At the PET-MAD-S 1.6 (machine-learned potential) level, ordered W0.75Mo0.25Ge0.25Si1.75 (Cm) shows a volume of 13.5 Å³/atom.
At the optB88-vdW level, Zn3S2Te (P3m1) shows a ΔEf of -0.78 eV atom⁻¹.
According to PET-MAD-S 1.6 (machine-learned potential), Co3PtGeSi3 (R3) (+1.2% biaxial strain in the (0001) plane) has a strain energy Es of 2.567 meV atom⁻¹ and a mean in-plane stress (negative in compression) of 2.737 GPa.
According to DFT-PBE, CsO (Immm) has a hole eff. mass (directional harmonic avg.) of 1.996 m₀.
According to GLLB-SC, ordered SnS0.5Se1.5 (P-3m1) (+0.5% biaxial strain in the (0001) plane) has an electron band mass of 0.39 m₀.
At the DFT-r2SCAN level, cadmoselite (CdSe) (-1.2% biaxial strain in the (0001) plane) shows an electron band mass of 0.10 m₀. In experiments on unstrained CdSe (wurtzite, P63mc), the electron mass is 0.13 m_e (300 K).
At the rev-vdW-DF2 level, NiO (Fm-3m) (+1.5% biaxial strain in the (001) plane, other dimensions held) (remark: not the ground state) shows an electronic density of states near the Fermi level (within about 0.2 eV) of 0.808 states/eV per atom, a ⟨vF⟩ of 3.243 10⁵ m/s, a spin polarisation in the vicinity of the Fermi level of -12.20 %, a maximum spin magnetic moment on a single atom of 1.210 μ_B, a strain energy Es of 3.755 meV atom⁻¹ and a mean in-plane stress (negative in compression) of 4.890 GPa. As measured, unstrained NiO (Fm-3m) has an ordered moment of 2 μB (for Ni, bulk).
At the DFT-PBEsol level, awaruite (Ni3Fe) shows a ΔEf of -0.08 eV atom⁻¹.
At the DFT-PBEsol level, ZrTi6N7 (C2/m) shows a volume of 9.7 Å³/atom.
According to PBE+U, Na2InCrO4 (C2/m) (+1.5% biaxial strain in the (001) plane) has a net magnetic moment μ of 0.38 μB/atom.
According to DFT-PBE, a sheet of GeBiSbTe4 (-1% uniaxial strain in its plane, at right angles to a shortest lattice vector) has a strain energy Es of 0.613 meV atom⁻¹ and a σ2D (uniaxial, tensile positive) of -0.782 N/m.
At the DFT-PBE level, SrPbTi2O6 (P4/mmm) (+0.75% biaxial strain in the (001) plane) shows an electron band mass of 0.65 m₀.